First-principles data

Ti4NbN (titanium niobium nitride) (C2/c)
functional: r²SCAN
number of electrons in occupied 3d states per Ti atom: 2.8
centre of gravity of the occupied Ti 3d states with respect to the Fermi energy: -1.40 eV
number of electrons in occupied 4d states per Nb atom: 4.4
centre of gravity of the occupied Nb 4d states with respect to the Fermi energy: -1.39 eV
number of electrons in occupied 2p states per N atom: 4.1
centre of gravity of the occupied N 2p states with respect to the Fermi energy: -5.25 eV

ordered ScTe0.5S0.5 (P63/mmc)
functional: r²SCAN
number of electrons in occupied 3d states per Sc atom: 2.0
centre of gravity of the occupied Sc 3d states with respect to the Fermi energy: -2.99 eV
number of electrons in occupied 5s states per Te atom: 1.7
centre of gravity of the occupied Te 5s states with respect to the Fermi energy: -12.49 eV
number of electrons in occupied 5p states per Te atom: 4.6
centre of gravity of the occupied Te 5p states with respect to the Fermi energy: -4.08 eV

C12H18N2O2 (C2/c)
functional: HSE06
theoretical band gap: 4.21 eV

SrCrOsO6 (strontium chromium osmium oxide) (P312)
functional: r²SCAN shifted to the HSE06 gap
energy at which direct absorption first reaches 10 per micrometre: 1.32 eV
ideal solar conversion efficiency of a 0.5 micron thick PV cell without phonon-assisted absorption: 23.8 %

AgBi2RuO6 (silver bismuth ruthenium oxide) (R3)
functional: r²SCAN shifted to the HSE06 gap
long-wavelength index of refraction: 2.97
high-frequency dielectric constant: 8.82
refractive index at a wavelength of 589 nm: 3.62
double refraction at long wavelengths: 0.300
birefringence at 589 nm: 1.085
energy at which direct absorption first reaches 1 per micrometre: 1.76 eV

BiGa2RuO8 (bismuth gallium ruthenium oxide) (Cmmm)
functional: r²SCAN
modulus of the Ru atomic spin moment with SO coupling: 0.55 Bohr magnetons

Ba-Pd-In compound Ba3Pd4In2 (C2/m)
functional: r²SCAN
lightness (L*): 75
CIELAB red-green coordinate a*: 0.00
color parameter b*: 6
CIELAB chroma C*: 6

TiAgB (R-3m)
functional: r²SCAN
number of electrons in occupied 3d states per Ti atom: 2.9
centre of gravity of the occupied Ti 3d states with respect to the Fermi energy: -2.08 eV
number of electrons in occupied 4d states per Ag atom: 9.8
centre of gravity of the occupied Ag 4d states with respect to the Fermi energy: -4.82 eV
number of electrons in occupied 2p states per B atom: 2.6
centre of gravity of the occupied B 2p states with respect to the Fermi energy: -5.04 eV

Ni2As (nickel arsenide) (Cmc21)
functional: r²SCAN
Ni 3d PDOS at E_F (states/eV/Ni atom): 0.34
As 4s PDOS at E_F (states/eV/As atom): 0.038
As 4p PDOS at E_F (states/eV/As atom): 0.22

CuPd3O6 (copper palladium oxide) (P1)
functional: r²SCAN+U
width of the fully spin-polarized energy window below the VBM: 0.06 eV
conduction band edge splitting ΔE_c between spin channels: 0.53 eV

Ag2HgAuF8 (silver mercury gold fluoride) (P-1)
functional: r²SCAN
DOS(E_F) (with SOC): 0.40 per eV per atom

Ca2AgRuO6 (calcium silver ruthenium oxide) (R3)
functional: r²SCAN shifted to the HSE06 gap
long-wavelength index of refraction: 4.06
high-frequency dielectric constant: 16.5
refractive index at a wavelength of 589 nm: 1.48
double refraction at long wavelengths: 0.491
birefringence at 589 nm: 0.523
energy at which direct absorption first reaches 1 per micrometre: 1.11 eV

Sr2MgO2Cl2 (I4/mmm)
functional: r²SCAN
electric field gradient V_zz at Cl: 0.97 ×10²¹ V/m²
asymmetry parameter of the electric field gradient at Cl: 0.00
absolute value of the nuclear quadrupole coupling constant of chlorine: 1.91 MHz
position of the highest-frequency peak in the chlorine NQR spectrum: 0.957 MHz

ScRhGe (scandium rhodium germanide) (P4/nmm)
functional: r²SCAN
average QTAIM atomic volume of Sc: 11.8 Å³
average QTAIM atomic volume of Rh: 17.6 Å³
average QTAIM atomic volume of Ge: 22.7 Å³

Ta-Pd-Ga compound Ta2Pd8Ga (Immm)
functional: r²SCAN
real relative permittivity (n² − k²) at 633 nm: 14
optical dielectric constant (imaginary part, 633 nm): 30

Ca-Cu-Ga compound Ca2Cu4Ga5 (Immm)
functional: r²SCAN
plasma energy: 4.32 eV
root-mean-square Fermi velocity: 6.26 ×10⁵ m/s
ρλ: 18.6 ×10⁻¹⁶ Ω m²
minimum unscreened plasma frequency: 3.20 eV
ħω_p (max): 5.14 eV
ρ × λ (best axis): 13.4 ×10⁻¹⁶ Ω m²

KLi2PS4 (I-42m)
functional: r²SCAN
average net Bader charge per K atom: 0.82 e
average net Bader charge per Li atom: 0.90 e
average net Bader charge per P atom: 1.58 e
average net Bader charge per S atom: -1.05 e

Fe2GeI8 (C2/m)
functional: r²SCAN+U+rVV10
electric field gradient V_zz at Fe: -3.06 ×10²¹ V/m²
asymmetry parameter of the electric field gradient at Fe: 0.60
electric field gradient V_zz at Ge: 1.14 ×10²¹ V/m²
asymmetry parameter of the electric field gradient at Ge: 0.74
absolute value of the nuclear quadrupole coupling constant of germanium: 5.41 MHz
position of the highest-frequency peak in the germanium NQR spectrum: 0.861 MHz

Pd5Pt2Al (Pbam)
functional: r²SCAN
plasma energy: 4.12 eV
root-mean-square Fermi velocity: 3.00 ×10⁵ m/s
ρλ: 10.9 ×10⁻¹⁶ Ω m²
minimum unscreened plasma frequency: 3.47 eV
ħω_p (max): 4.88 eV
ρ × λ (best axis): 8.62 ×10⁻¹⁶ Ω m²

LaRuRhSi2 (lanthanum ruthenium rhodium silicide) (I-4m2)
functional: r²SCAN
resistivity × MFP, worst axis: 23.0 ×10⁻¹⁶ Ω m²

HfZrBiP (P-3m1)
functional: r²SCAN
real relative permittivity (n² − k²) at 633 nm: 5.0
optical dielectric constant (imaginary part, 633 nm): 17

CaTa3S6 (calcium tantalum sulfide) (P63/mcm)
functional: r²SCAN
average net Bader charge per Ca atom: 1.54 e
average net Bader charge per Ta atom: 1.71 e
average net Bader charge per S atom: -1.11 e

La3AgGeS7 (P63)
functional: HSE06
theoretical band gap: 2.82 eV
experiment: band gap 2.5 eV (hexagonal)

Na(N2H4)2(BH4) (Cc)
functional: r²SCAN
average electron effective mass: 1.30 m₀

La-Ir-Al compound La2Ir3Al5 (Ibam)
functional: r²SCAN
E_f: -0.88 eV atom⁻¹

CaCu3Se3 (R-3)
functional: r²SCAN
absolute value of the nuclear quadrupole coupling constant of copper: 4.23 MHz
position of the highest-frequency peak in the copper NQR spectrum: 2.38 MHz
electric field gradient V_zz at Se: -2.37 ×10²¹ V/m²
asymmetry parameter of the electric field gradient at Se: 0.53

LiCu2Se2 (lithium copper selenide) (P-3m1)
functional: r²SCAN
g(E_F): 0.65 per eV per atom

hcp Tm (P63/mmc)
functional: r²SCAN
average QTAIM atomic volume of Tm: 30.2 Å³

CuFeCrO4 (copper iron chromium oxide) (P4122)
functional: r²SCAN+U
effective DOS N_v (T = 300 K): 1.3e+20 cm⁻³
splitting between the top valence band and the next same-spin band: 0.00 eV
splitting between the highest spin-up and highest spin-down valence states: 0.62 eV

C4H6MnN6O3 (P21/c)
functional: r²SCAN+rVV10
number of electrons in occupied 2p states per N atom: 3.5
N 2p-band center vs. VBM (occupied states): -4.51 eV
number of electrons in occupied 1s states per H atom: 0.4
H 1s-band center vs. VBM (occupied states): -8.56 eV

thallium(I) nitrite (P3121)
functional: HSE06
theoretical minimum vertical gap between the valence and conduction bands: 3.02 eV
theoretical band gap including spin-orbit coupling: 2.87 eV
theoretical E_g^dir (with SOC): 2.88 eV

Ni7GaB2 (I4/mmm)
functional: r²SCAN
net magnetization: 0.04 μB per atom